DFT results

Crystal & Space group & Functional & Reflectance at a wavelength of 450 nm [%] & Reflectance at a wavelength of 550 nm [%] & Reflectance at a wavelength of 633 nm [%] & Reflectance at a wavelength of 650 nm [%] \\
\hline
ZrAuB & Cmcm, orthorhombic & r²SCAN & 46 & 45 & 51 & 52 \\
Sc2PdCuIn4 & Amm2, orthorhombic & r²SCAN & 48 & 51 & 54 & 55 \\